Computed values

The complex formed by O-site N and Si-site P (NO–PSi) in hafnon (hafnium silicate) (charge -2, atom: Hf with 7 O at 2.03 to 2.45 Å and 1 N at 2.14 Å, 2.1 Å from the defect) was studied in HSE06 ΔSCF on r2SCAN geometries (remark: such values missed their lab check, which had only other elements; the frozen core may make Hf's shifts 10 to 20% too large), where its ΔBE(Hf 4f) vs. defect-free bulk equals -1.56 eV.